Computed values

HISS gives O vacancy with 2 added F atoms near the amorphous SiO2/amorphous InGaZnO4 interface (z = 1.2 Å into amorphous InGaZnO4, with z = 0 at interface 2) (remark: one site in one model; includes a wider rearrangement of the stack; a lower structure may be missing; not checked against measurements) an energy required to remove 2 F as free atoms, with EF at the VBM of amorphous InGaZnO4 of 3.70 eV and a binding energy of 2 F relative to free atoms (positive = bound), with the Fermi level at midgap of amorphous InGaZnO4 of 7.25 eV.